According to DFT (r2SCAN), As₄Fe₃IrRb₂ [C222] (remark: doubtful) has an average nearest-neighbor distance around Fe (CN = 4) of 2.411 angstrom.